Simulation summary

PBEsol gives VNaBr6 (#216) a formation enthalpy of -0.95 eV atom⁻¹.